When the Ca_Ga-Be_Ga associate in alpha-GaN (charge -1, spin 1/2, about C1 symmetry, nucleus: Ga with 4 N at 1.92 to 1.96 Å, 1.96 Å from the atom with the most spin) is calculated with DFT-HSE06 (remark: the sign means little, as η is near 1), the quadrupole coupling eQVzz/h of ⁶⁹Ga is -12.8 MHz and the field-gradient asymmetry η is 0.92.
We ran r2SCAN on HSE06 geometries on the F_O-Ca_Ga associate in monoclinic Ga2O3 (charge +1, spin 1/2, on the O site with 3 Ga at a mean 1.91 Å and the Ga site with 6 O at a mean 2.00 Å, about C1 symmetry, nucleus: Ga with 6 O at 1.93 to 2.07 Å, 2.07 Å from the atom with the most spin) and found that its quadrupole coupling eQVzz/h of ⁶⁹Ga is 12.6 MHz and its net spin on the atom (in its Voronoi cell) is -0.006 electrons.